Simulation summary

Formula, Symmetry, Theory, Result
K2CaCd2O4, C2/m, r²SCAN, nearest neighbours (Cd–O) 2.08 Å; nearest neighbours (Ca–O) 2.42 Å; nearest neighbours (K–O) 2.65 Å
RbEuPO4, Pnma, r²SCAN, nearest neighbours (P–O) 1.54 Å; nearest neighbours (Eu–O) 2.56 Å; nearest neighbours (Rb–O) 2.77 Å
Mo2Mn4Ga3C3, C2/c, r²SCAN, nearest neighbours (Mo–C) 2.03 Å; nearest neighbours (Mn–C) 2.04 Å; nearest neighbours (Mn–Ga) 2.65 Å
Rb4SmTm3Se8, R-3m, r2SCAN+rVV10, nearest neighbours (Tm–Se) 2.84 Å; nearest neighbours (Sm–Se) 2.91 Å; nearest neighbours (Rb–Se) 3.35 Å
Rb2USnSe4, P2/m, r2SCAN+rVV10, nearest neighbours (U–Se) 2.80 Å; nearest neighbours (Sn–Se) 3.00 Å; nearest neighbours (Rb–Se) 3.36 Å
ScMg3Ag, C2/m, r²SCAN, nearest neighbours (Mg–Ag) 2.75 Å; nearest neighbours (Sc–Ag) 3.00 Å
La2Pd8As, Amm2, r²SCAN, nearest neighbours (Pd–As) 2.35 Å; nearest neighbours (Pd–Pd) 2.68 Å; nearest neighbours (La–Pd) 3.00 Å
Tl4Sc3NpTe8, R-3m, r2SCAN+rVV10, nearest neighbours (Sc–Te) 2.96 Å; nearest neighbours (Np–Te) 3.10 Å; nearest neighbours (Tl–Te) 3.32 Å
Cs3Ru2As3, P2_1/m, r2SCAN+rVV10, nearest neighbours (Ru–As) 2.36 Å; nearest neighbours (Cs–As) 3.38 Å
RbKIn2I4, P2/m, r2SCAN+rVV10, nearest neighbours (In–I) 3.46 Å; nearest neighbours (K–I) 3.53 Å; nearest neighbours (Rb–I) 3.59 Å
Cs2U(BO3)2, R-3m, r2SCAN+U, nearest neighbours (B–O) 1.38 Å; nearest neighbours (U–O) 2.27 Å; nearest neighbours (Cs–O) 3.06 Å
Ca2Ir4GaGe3, P-4m2, r²SCAN, nearest neighbours (Ir–Ge) 2.46 Å; nearest neighbours (Ir–Ga) 2.50 Å; nearest neighbours (Ca–Ge) 3.20 Å
BaPb3, R-3m, r²SCAN, nearest neighbours (Pb–Pb) 3.19 Å; nearest neighbours (Ba–Pb) 3.68 Å
Sr3Pt7In2, R-3m, r²SCAN, nearest neighbours (Pt–In) 2.71 Å; nearest neighbours (Pt–Pt) 2.74 Å; nearest neighbours (Sr–Pt) 3.23 Å; nearest neighbours (Sr–In) 3.29 Å
Hf3C2P, P6_3/mmc, r²SCAN, nearest neighbours (Hf–C) 2.29 Å; nearest neighbours (Hf–P) 2.63 Å
BaEuSi, Pnma, r²SCAN, nearest neighbours (Eu–Si) 3.14 Å; nearest neighbours (Ba–Si) 3.40 Å
FrCeCuS3, Cmcm, r2SCAN+rVV10, nearest neighbours (Cu–S) 2.29 Å; nearest neighbours (Ce–S) 2.71 Å; nearest neighbours (Fr–S) 3.56 Å
TlAgMnBr5, C2/c, r2SCAN+U+rVV10, nearest neighbours (Mn–Br) 2.58 Å; nearest neighbours (Ag–Br) 2.61 Å; nearest neighbours (Tl–Br) 3.30 Å
NiAuSb4, P21/c, r²SCAN, nearest neighbours (Ni–Sb) 2.55 Å; nearest neighbours (Au–Sb) 2.76 Å
TaReSi, P-62m, r²SCAN, nearest neighbours (Re–Si) 2.42 Å; nearest neighbours (Ta–Si) 2.65 Å
CaNiCuAs2, I-4m2, r²SCAN, nearest neighbours (Cu–As) 2.39 Å; nearest neighbours (Ni–As) 2.39 Å; nearest neighbours (Ca–As) 3.15 Å
Fe3Ni2, R-3m, r²SCAN, nearest neighbours (Fe–Ni) 2.51 Å
Ba2Zn3Ga, Cm, r²SCAN, nearest neighbours (Zn–Ga) 2.49 Å; nearest neighbours (Zn–Zn) 2.49 Å; nearest neighbours (Ba–Ga) 3.52 Å; nearest neighbours (Ba–Zn) 3.53 Å
Ti2Ta2VB6, Cmmm, r²SCAN, nearest neighbours (B–B) 1.71 Å; nearest neighbours (Ti–B) 2.29 Å; nearest neighbours (Ta–B) 2.36 Å; nearest neighbours (V–B) 2.38 Å
Ag9Ge2O8I, C2/m, r²SCAN, nearest neighbours (Ge–O) 1.76 Å; nearest neighbours (Ag–O) 2.14 Å; nearest neighbours (Ag–I) 3.38 Å
LaPd2PtP, P4/nmm, r²SCAN, nearest neighbours (Pt–P) 2.32 Å; nearest neighbours (Pd–P) 2.40 Å; nearest neighbours (La–Pt) 3.01 Å
Ca2YGa6, P6/mmm, r²SCAN, nearest neighbours (Ga–Ga) 2.42 Å; nearest neighbours (Y–Ga) 3.24 Å; nearest neighbours (Ca–Ga) 3.26 Å
BaPd2Bi2, P2_1/m, r2SCAN+rVV10, nearest neighbours (Pd–Bi) 2.74 Å; nearest neighbours (Ba–Pd) 3.34 Å
K2TlCdCl5, Immm, r2SCAN+rVV10, nearest neighbours (Cd–Cl) 2.50 Å; nearest neighbours (K–Cl) 3.04 Å; nearest neighbours (Tl–Cl) 3.61 Å
Y2Ag3BiS6, C2/m, r²SCAN, nearest neighbours (Ag–S) 2.74 Å; nearest neighbours (Y–S) 2.75 Å; nearest neighbours (Bi–S) 2.81 Å
TaPtSi, Pnma, r²SCAN, nearest neighbours (Pt–Si) 2.38 Å; nearest neighbours (Ta–Si) 2.65 Å
SrZn2Sb2, P-3m1, r2SCAN+rVV10, nearest neighbours (Zn–Sb) 2.69 Å; nearest neighbours (Sr–Sb) 3.32 Å